{"formula": "reaction [Fe(C₆H₆O₇)(H₂O)₄]⁺ ⇌ [Fe(C₆H₅O₇)(H₂O)₃] + H₂O + H⁺ in aqueous solution", "case": "ligand, in any protonation state: citrate", "xc": "ωB97M-V/C-PCM//B3LYP-D4 with no outer waters and a literature proton hydration energy", "remark": "the same calculation in ωB97M-V/SMD missed its lab check", "ionisation constant pKa at 25 °C": -3.9}
{"formula": "aqueous deprotonation reaction [Ru(NO₃)(H₂O)₅]⁺ → [Ru(NO₃)(OH)(H₂O)₄] + H⁺", "case": "ligand, in any protonation state: nitrate", "xc": "DLPNO-CCSD(T)/CBS//B3LYP-D4 plus ωB97M-V/SMD solvation with no outer waters and a literature proton hydration energy", "remark": "the same calculation in ωB97M-V/SMD missed its lab check; the method's mean absolute error on like measurements is 4.4 log units", "ionisation constant pKa at 25 °C": 13.0}